First-principles data

formula	symmetry	system	functional	defect formation enthalpy ΔHf [eV]
YNiGe3	Cmmm	neutral Y vacancy, Y-rich	DFT-r2SCAN	3.9
Sc3AgAu2	P4/mmm	neutral Sc vacancy, Wyckoff position 1a at (0, 0, 0), Sc-rich limit	DFT-r2SCAN	1.7
mercury(II) orthoborate	R-3c	neutral B vacancy, B-rich	r2SCAN+rVV10	9.2
SrMg2Pt	Cmcm	neutral Sr vacancy, Sr-rich	DFT-r2SCAN	2.3